TM run on cubic K3SF (Pm-3m, #221) finished: optical transition energy (median) = 5.867 eV
r2SCAN run on orthorhombic La4GeZrO10 (Amm2, #38) finished: optical transition energy (median) = 8.891 eV
r2SCAN run on monoclinic AgAuSiSSe2 (P2_1, #4) (remark: doubtful: the cells may differ in a second way, such as a distortion that only some of them made, so their differences needn't come from the stated change) finished: optical transition energy (median) = 5.189 eV
r2SCAN run on cubic Li3N (Pm-3m, #221) finished: optical transition energy (median) = 3.780 eV
HSE06+BSE run on rhombohedral Ga6PAs5 (R3, #146) finished: optical transition energy (median) = 4.022 eV
r2SCAN run on trigonal K6OSe2 (P-3m1, #164), shear strain of +1.5% between the [1-100] and [0001] directions finished: optical transition energy (median) = 6.095 eV, energy difference ΔE with respect to the unstrained lattice = 0.276 meV per atom, shear stress σs = 0.204 GPa
TASK run on hexagonal ordered CsZnAs0.5P0.5 (P-6m2, #187) finished: optical transition energy (median) = 4.974 eV
r2SCAN+rVV10 run on orthorhombic Pb3CdSe4 (Amm2, #38), 4 GPa finished: optical transition energy (median) = 3.039 eV
HSE06+BSE run on orthorhombic BNH5Br (Cmc2_1, #36), same cell size and shape as BNH5Cl finished: optical transition energy (median) = 8.506 eV
r2SCAN+rVV10 run on tetragonal PbSe (I4/mmm, #139) finished: optical transition energy (median) = 3.091 eV
HSE06 run on NaCd2InS4 (Pmm2) finished: optical transition energy (median) = 6.571 eV
rev-vdW-DF2 run on orthorhombic InB3N2P2 (Pmm2, #25), biaxial ε∥ = +3%, (010) plane finished: optical transition energy (median) = 1.850 eV, energy difference ΔE with respect to the unstrained lattice = 40.00 meV per atom, mean biaxial stress (tension positive) = 14.25 GPa